Computed values

At the PBEsol at r2SCAN's lattice level, the (Ca_Hf + S_O) complex in monoclinic hafnium(IV) oxide (charge state +2, 3-fold coordinated O site, C1 symmetry) shows an average distance between the defect S atom and 2 neighboring O atoms of 1.669 angstrom.